Computed values

| crystal | system | theory | remark | E<sub>seg</sub> vs. substitutional solute in bulk W (E<sub>seg</sub> < 0: segregation favored) [eV] |
|---|---|---|---|---|
| Si at the Σ13 (431)[-111] symmetric tilt grain boundary in bcc W | substituting for W 2.4 Å from the boundary plane, one solute atom per 1.02 nm² | DFT-r2SCAN | this method missed its lab check | -0.59 |